compound & space group & theory & electronic DOS in a window of about ±0.2 eV centered on the Fermi energy [states/eV per atom] & degree of spin polarisation around EF [%] & largest single-site spin moment (m_max) [μB] \\
\hline
rutile VO2 & #136 & DFT-PBE & 0.513 & 96.64 & 1.051 \\